Q: What does PBEsol give for an As atom occupying a Se lattice site (6-fold site) in orthorhombic CuScBaSe$_3$ in No. 63 (1 of 18 replaced)?
A: The calculated widest gap near the Fermi level is 0.417 eV and the calculated gap between filled and empty levels is 0.000 eV.

Q: What does TM give for trigonal PtSrTeO$_6$(11$\bar{2}$0) surface in No. 149 (5.2 Å thick film) (remark: doubtful: it includes the strain energy of another functional's geometry)?
A: The surface energy is 1.45 J/m2.

Task: estimate the r2SCAN+D3(BJ)-ATM result for a 2D sheet of monoclinic Mo$_2$NbSe$_6$ in No. 8 (2L).
Answer: cleavage energy 0.38 J/m2

Q: What does r²SCAN give for the (010) surface of Cd2Hg2STe3 in Cm (4.5 Å film)?
A: The mean distance to the nearest neighbour is 2.631 Å, the distance between the film's outermost nuclei is 3.137 Å and the shortest distance between two atoms is 2.482 Å.

Task: estimate the HSE06 result for tetragonal InKTe$_2$(100) surface in No. 140 (12.8 Å thick film).
Answer: mean distance to the nearest neighbour 3.029 Å, distance between the film's outermost nuclei 11.87 Å and shortest distance between two atoms 2.810 Å

Task: estimate the HSE06 result for cubic VCs$_2$Br$_6$ in No. 225 (remark: doubtful).
Answer: calculated widest gap near the Fermi level 1.604 eV and calculated gap between filled and empty levels 1.604 eV

Q: What does PBEsol give for hexagonal Al$_3$PtY$_3$Ge$_2$ in No. 189?
A: The bulk modulus is 100 GPa.

Task: estimate the EAM (force field) result for rhombohedral Al$_2$Ag$_2$Co(11$\bar{2}$0) surface in No. 160 (7.0 Å thick film).
Answer: surface energy 1.21 J/m2

Task: estimate the PBEsol result for La6PtMg2 in P-62m.
Answer: formation energy -0.28 eV/atom

Q: What does PBEsol give for hexagonal Rh$_3$Cr(0001) surface in No. 194 (8.4 Å thick film)?
A: The work function is 5.28 eV.

Task: estimate the BEEF-vdW result for In2NbVO8 in I-4.
Answer: volume 11.8 Å³/atom

Q: What does BEEF-vdW give for monoclinic Sr$_2$O$_5$I(001) surface in No. 5 (16.9 Å thick film)?
A: The work function is 3.92 eV.